Computed values

* atomistic model 3 of SiO$_{2}$ on the (001) surface of silicon, Si atom (bonded to 2 O at 1.64 to 1.65 Å and 2 Si at 2.32 to 2.34 Å; 0.7 Å from the defect's centre; 0.9 Å into the Si from the interface) at a regular Si-Si bond with added H (charge 0; spin moment 1 μB; 0.5 Å into the Si from the interface) in a stack: r²SCAN ΔSCF on HSE06 geometries (remark: atoms' shifts narrowly missed their lab check; one small model of the interface; the mean of any spin-split line; the passivant doesn't stay bonded at the defect; the named bond stays whole, and another breaks; the frozen core made Si's shifts 12% too large in test molecules) core-level Si 2p binding-energy shift (relative to the mean line inside the Si without the defect) 1.79 eV